Simulation summary

When the rhombohedral YOF(0001)/hexagonal ZnO(0001)A heterojunction is calculated with r2SCAN+rVV10 with HSE06 band edges, the valence-band edge of YOF above that of ZnO is -0.0968 eV and the conduction-band edge of YOF above that of ZnO is 4.04 eV.
We ran r2SCAN+rVV10 on tetragonal TaTe4(110) deposited on rhombohedral SrCN2(01-12), lattice match 2 and found that its shortest nearest-neighbor distance across the interface is 3.08 angstrom and its interfacial dipole is -0.137 eV.
When TiIrGe [Pnma] is calculated with r²SCAN, the cell volume per atom is 15.2 Å³/atom.
We ran r2SCAN+rVV10 with HSE06 band edges on the tetragonal AgLaOS(001)/hexagonal MoSe2(0001) heterojunction and found that its valence-band edge of AgLaOS above that of MoSe2 is 0.741 eV and its conduction-band edge of AgLaOS above that of MoSe2 is 1.73 eV.
We ran a dielectric-dependent hybrid + spin-orbit coupling on Pb0.5Ba0.5SnO3/BaSnO3 grown on SrHfO3(001) (remark: this method failed a lab check: barrier for electrons) and found that its conduction-band edge of BaSnO3 above that of Pb0.5Ba0.5SnO3 is -0.261 eV.
When the cubic ZnSe(111)B/hexagonal CdBr2(0001) [4H polytype] heterojunction, lattice match 2 is calculated with r2SCAN+rVV10 with HSE06 band edges, the valence-band edge of ZnSe above that of CdBr2 is 2.79 eV and the conduction-band edge of ZnSe above that of CdBr2 is 1.24 eV.
When Pmc21 AlInN2(110) [wurtzite (10-10)] on R-3m NaLuS2(0001), fit 2 is calculated with r2SCAN+rVV10, the work per unit area to separate the interface into two free surfaces is 0.764 J/m2, the shortest nearest-neighbor distance across the interface is 2.27 angstrom and the interfacial dipole is 2.11 eV.
When F-43m SiC(110) on Fm-3m SrO(100), fit 2 is calculated with r2SCAN+rVV10, the work per unit area to separate the interface into two free surfaces is 1.32 J/m2, the shortest nearest-neighbor distance across the interface is 1.68 angstrom and the interfacial dipole is 3.17 eV.
When cubic InAs(110) deposited on tetragonal PbBrF(001) is calculated with r2SCAN+rVV10, the work per unit area to separate the interface into two free surfaces is 0.319 J/m2, the shortest nearest-neighbor distance across the interface is 2.99 angstrom and the interfacial dipole is -0.0934 eV.
We ran r2SCAN+rVV10 on V [Im-3m] and found that its work of adhesion to the MgO(001) surface from r2SCAN with the rVV10 van der Waals correction is 2.52 J/m2, its interfacial energy with MgO(001) (r2SCAN+rVV10) is 1.66 J/m2 and its W_ad/W_coh with MgO(001) (r²SCAN+rVV10) is 0.43.
We ran r2SCAN+rVV10 on cubic Au(111) deposited on orthorhombic Na2PtO2(001) and found that its shortest nearest-neighbor distance across the interface is 2.86 angstrom and its interfacial dipole is 2.48 eV.
We ran r2SCAN with hybrid band edges on GaN covered by amorphous Al0.7Si0.3O1.65 (remark: a learned potential made the glass; this method failed a lab check: barrier for electrons) and found that its conduction band offset (CBO, Al0.7Si0.3O1.65 minus GaN) is 3.33 eV.
When tetragonal MoSi2(101) deposited on monoclinic As2Se3(010) is calculated with r2SCAN+rVV10 (remark: this method failed a lab check: work of separation), the work per unit area to separate the interface into two free surfaces is 1.17 J/m2.
When Ba3(AsO4)2 (tribarium diarsenate) [R-3m] is calculated with G0W0 with spin-orbit coupling, the calculated VBM–CBM gap is 7.32 eV.
When HfO2(010) (Pbca) deposited on trigonal SiO2(10-10) is calculated with r2SCAN+rVV10, the shortest nearest-neighbor distance across the interface is 1.64 angstrom.
We ran HSE06 + spin-orbit coupling on Mg0.375Zn0.625S/ZnTe0.0625Se0.9375 grown on ZnTe0.0625Se0.9375(001) and found that its conduction-band edge of ZnTe0.0625Se0.9375 above that of Mg0.375Zn0.625S is -0.276 eV, its valence-band edge of Mg0.375Zn0.625S above that of ZnTe0.0625Se0.9375 is -0.962 eV, its calculated band gap of Mg0.375Zn0.625S is 3.42 eV and its calculated band gap of ZnTe0.0625Se0.9375 is 2.18 eV.
We ran r²SCAN on the (311) Zr2Ga3 surface [Fdd2] and found that its surface energy is 1.79 J/m2.
When cubic YSe(100) deposited on rhombohedral AgScO2(01-12) is calculated with r2SCAN+rVV10, the shortest nearest-neighbor distance across the interface is 2.04 angstrom and the interfacial dipole is -0.472 eV.
When LaNi2Al5 [Immm] is calculated with r²SCAN, the exothermicity of the reaction with Mg(s) is 0.00 eV per Mg atom and the weight gain in the first step of magnesium uptake is 0.0 %.
When tetragonal Zr2Ni(110) deposited on cubic InSb(111)A is calculated with r2SCAN+rVV10, the shortest nearest-neighbor distance across the interface is 2.85 angstrom and the interfacial dipole is -0.527 eV.
When tetragonal CaGeN2(110) contacted by cubic Nb(100) is calculated with r2SCAN+rVV10 with HSE06 band edges (remark: this method failed a lab check: a barrier's change between two metals on one substrate), the Φ_Bn is 1.96 eV and the Φ_Bp is 2.05 eV.
When P-3m1 PdTe2(0001) on I-4 InPS4(100) is calculated with r2SCAN+rVV10, the shortest nearest-neighbor distance across the interface is 2.84 angstrom and the interfacial dipole is -0.660 eV.
We ran r2SCAN+rVV10 with HSE06 band edges on Pmmn Ag3Sn(100) on P63mc AlN(10-10) (remark: this method failed a lab check: a barrier's change between two metals on one substrate) and found that its Φ_Bn is 2.99 eV and its Φ_Bp is 2.65 eV.
We ran r2SCAN+rVV10 on the BaWO4(001) (scheelite type)–Ir(111) interface and found that its interfacial spacing d is 2.15 angstrom.
When P213 RhSi(100) on I4/mmm Sr4As2O(001) is calculated with r2SCAN+rVV10, the shortest nearest-neighbor distance across the interface is 2.70 angstrom and the interfacial dipole is 1.84 eV.
When tetragonal FePt(101) deposited on rhombohedral Sr3P2O8(0001) is calculated with r2SCAN+rVV10, the shortest nearest-neighbor distance across the interface is 2.37 angstrom and the interfacial dipole is 3.68 eV.
We ran r2SCAN+rVV10 with HSE06 band edges on P-1 CaGe2O5(100) on P63/mmc SrIn2P2(0001) and found that its valence-band edge of CaGe2O5 above that of SrIn2P2 is -3.04 eV and its conduction-band edge of CaGe2O5 above that of SrIn2P2 is 0.628 eV.
When Im-3m W(110) on P63/mmc Mg(0001) is calculated with r2SCAN+rVV10, the work per unit area to separate the interface into two free surfaces is 2.72 J/m2, the shortest nearest-neighbor distance across the interface is 2.73 angstrom and the contact potential difference V_CPD is 1.10 eV.
We ran HSE06 + spin-orbit coupling on Hg0.25Cd0.6875Mg0.0625Te/InSb on InSb(110) (remark: this method failed a lab check: barrier for electrons) and found that its conduction-band edge of InSb above that of Hg0.25Cd0.6875Mg0.0625Te is -0.261 eV.
We ran r2SCAN+rVV10 on orthorhombic Zn2SnO4(001) [spinel (100)] deposited on tetragonal AlInP2(100) [zincblende (110)] and found that its work per unit area to separate the interface into two free surfaces is 1.74 J/m2, its shortest nearest-neighbor distance across the interface is 1.76 angstrom and its interfacial dipole is -1.16 eV.
We ran HSE06 + spin-orbit coupling on ZnS0.5Te0.5/ZnS0.8125Te0.1875 on GaAs(001) and found that its conduction-band edge of ZnS0.8125Te0.1875 above that of ZnS0.5Te0.5 is -0.275 eV, its valence-band edge of ZnS0.5Te0.5 above that of ZnS0.8125Te0.1875 is 0.434 eV, its calculated band gap of ZnS0.5Te0.5 is 2.15 eV and its calculated band gap of ZnS0.8125Te0.1875 is 2.31 eV.
When Fd-3m TiW(110) [bcc (110)] on P31c Si3N4(10-10) is calculated with r2SCAN+rVV10 with HSE06 band edges (remark: this method failed a lab check: a barrier's change between two metals on one substrate), the Φ_Bn is 3.49 eV and the Φ_Bp is 2.65 eV.